transition-state theory on rev-vdW-DF2//r²SCAN+rVV10 gives dicarbonyl(methylcyclopentadienyl)(nitrosyl)molybdenum adsorbed on a full inhibitor layer of butanethiol (bound by BuSH → C4H9* + S* + ½ H2; 2.7 per nm²), less one molecule per cell, on clean (110) facet of W (1.48 nm² cell, gas at 10 Pa) (remark: not checked against measurements; with estimated vibrations) a lg θ_eq for molecular adsorption at 250 °C, with no reactions considered of -6.3.
rev-vdW-DF2 gives Mo(N(CH3)2)4 adsorbed on Mo(110) precovered with 4.6 H per nm² (1.75 nm² cell) a shortest bond between an Mo atom of the adsorbate and an Mo atom of the surface of 2.69 Å, a closest N(ads)–Mo(surf) contact of 2.18 Å, a longest molybdenum-nitrogen bond length in the adsorbate of 2.17 Å and a longest carbon-nitrogen bond length in the adsorbate of 1.48 Å.
detailed balance with unit sticking on r²SCAN+rVV10//rev-vdW-DF2 predicts that the CH₃CH₂CH₂CH₃ adsorbate on Ru(101̄5) (remark: the same calculation in rev-vdW-DF2 missed its lab check on binding energies) has a log10 of the desorption rate constant in s⁻¹ at 200 °C of 4.9, a log10 of the desorption rate constant in s⁻¹ at 300 °C of 6.8 and a log10 of the desorption rate constant in s⁻¹ at 400 °C of 8.2.
r²SCAN+rVV10 predicts that one CH4 molecule in a-SiN:H with 20 at.% H (Si₄₄N₆₂H₂₆ model) (at one cell's bottleneck, in a ring of 9 Si and 9 N atoms, centred 1.72 Å from the nearest atom of the undisturbed glass, closest contact H to H 1.74 Å, at the transition state) (remark: the glass is a bond-switching model) has a 7th highest harmonic eigenfrequency of the guest with the glass immobilised of 1360 1/cm, a 8th highest harmonic eigenfrequency of the guest with the glass immobilised of 1350 1/cm, a 9th highest harmonic eigenfrequency of the guest with the glass immobilised of 1340 1/cm, a 10th highest harmonic eigenfrequency of the guest with the glass immobilised of 650 1/cm, a 11th highest harmonic eigenfrequency of the guest with the glass immobilised of 480 1/cm and a 12th highest harmonic eigenfrequency of the guest with the glass immobilised of 460 1/cm.
binary-encounter-Bethe (BEB) theory on Hartree-Fock orbitals with an ωB97M-V threshold predicts that gaseous AsI2 (name: arsenic diiodide) (remark: not checked against measurements) has a total electron ionization cross section at 10 eV of 0.310 Å², a total electron ionization cross section at 12 eV of 1.76 Å², a total electron ionization cross section at 15 eV of 4.67 Å², a total electron ionization cross section at 20 eV of 8.38 Å², a total electron ionization cross section at 30 eV of 12.4 Å² and a total electron ionization cross section at 50 eV of 14.4 Å².
CCSD(T)//ωB97X-D3(BJ) predicts that dissociative electron attachment to gas-phase SiF₂BrI yielding F⁻ and SiFBrI (remark: not checked against measurements) has a thermodynamic threshold (T = 0 K) of 3.25 eV.
transition-state theory on HSE06-D3(BJ)//r²SCAN+rVV10 gives dicarbonyl(methylcyclopentadienyl)(nitrosyl)molybdenum adsorbed on a full inhibitor layer of bis(dimethylamino)dimethylsilane (bound by SiMe2(NMe2)2 + H* → SiC4H12N* + C2H7N; 1.8 per nm²) on a-Al₂O₃ slab with 7.2 surface OH per nm² (1.11 nm² cell) (remark: not checked against measurements; one patch of a glass that a learned potential made; the slab has a lower form; with estimated vibrations) an Arrhenius parameter E_a of molecular desorption at 250 °C of 0.56 eV, a base-10 logarithm of the rate constant for desorption of the intact molecule in s⁻¹ at 150 °C of 11.2 and a base-10 logarithm of the rate constant for desorption of the intact molecule in s⁻¹ at 250 °C of 12.5.
r²SCAN predicts that a single O atom inserted into amorphous Ru₇₂B₂₈ (in one cell, at the highest saddle of the easiest endless path, with nearby atoms B 1.41, Ru 2.00, Ru 2.13, Ru 2.33, Ru 2.45 Å away, without zero-point energy) (remark: not checked against measurements; for H in metallic glasses such barriers are mostly above the measured ones; a learned potential made the glass) has an E_a per atom for permeation from triplet O₂(g) of 1.00 eV and an energy barrier to diffusion E_diff of 1.66 eV.
r²SCAN gives Zn_Al-V_N in w-aluminum nitride (in its lowest form at each charge) (remark: not checked against measurements) a charge-state transition level (0/+) referenced to the VBM of 0.93 eV, a pressure coefficient of the (+1/0) charge transition level with respect to the valence band edge of -30 meV/GPa and a pressure coefficient of E_C − ε(+1/0) of 72 meV/GPa.
LAK on r²SCAN geometries gives an O atom (bonded to 2 In and 1 Ga; 3.83 Å from the defect) at interstitial H (charge -1; as a hydroxyl; nearest metals Zn at 2.4 Å, In at 2.7 Å, Ga at 3.0 Å, Zn at 3.4 Å and Zn at 4.0 Å) in reduced-density amorphous InGaZnO₄ (ρ = 4.75 g cm⁻³) (remark: such values missed their lab check; a learned potential made the glass; metals trap two of the electrons, and in HSE06 such forms are almost never as stable as charge +1; includes a lasting rearrangement of the glass) an oxygen-17 quadrupolar coupling C_Q of 4.78 MHz.
r²SCAN on HSE06 geometries predicts that the point defect F_O in cubic yttrium oxide (charge 0, spin 1/2, about C1 symmetry, nucleus: Y with 6 O at 2.24 to 2.37 Å, 3.72 Å from the atom with the most spin) (remark: this charge is never the stable one) has an integrated spin magnetization in the atom's Voronoi volume of 0.121 electrons.
rev-vdW-DF2 on r²SCAN+rVV10 geometries gives one H2O molecule in porous OSG (SiCOH) network of composition Si₂₇C₁₈O₄₅H₅₄ with three Si atoms for every two methyl groups (at one cell's lowest site, centred 2.34 Å from the nearest atom of the undisturbed glass, closest contact H to O 1.99 Å) (remark: not checked against measurements; the glass is a bond-switching model) a solution energy (relative to the free gas, negative if bound) of -0.45 eV.
rev-vdW-DF2 predicts that rock-salt palladium hydride (remark: not checked against measurements; counts from a falsely ferromagnetic state of an element; has imaginary modes) has an E_f of -0.05 eV per atom.
PBEsol predicts that wurtzite GaN co-doped with Ca (16.7% of cation sites) and Ti (16.7% of cation sites) ((0001) film at -2% biaxial strain, one quasi-random Ga32Ca8Ti8N48 cell, single domain) (remark: the same calculation in r2SCAN+rVV10 missed its lab check) has a piezoelectric charge constant d33,f of a clamped film, perpendicular to the film plane of 2.78 pm/V.
PBE0-D3(BJ)//ωB97X-D3(BJ) gives the gas-phase dissociation Zr(CH2Ph)Cl3 → ZrCl3 + CH2Ph (remark: not checked against measurements) a ΔE_diss(0 K) of 2.64 eV.
LDA predicts that vacancy-compensated Co-doped HfO₂ in the antipolar Pbca structure, 9.38% Co on cation sites, 4.69% V_O on O sites (stress-free, one quasi-random Hf29Co3O61 cell) (remark: not checked against measurements; a structure wasn't relaxed in its final electronic state) has an energy referenced to the polar Pca21 structure of -25.0 meV per formula unit.